| crystal | symmetry | method | density of states within about 0.4 eV of the Fermi level [states/eV per atom] |
|---|---|---|---|
| HfTiNb$_{2}$N$_{4}$ | Pmm2 | PBE | 0.400 |
| Ta$_{2}$VC$_{3}$ | I4/mmm | SCAN | 0.389 |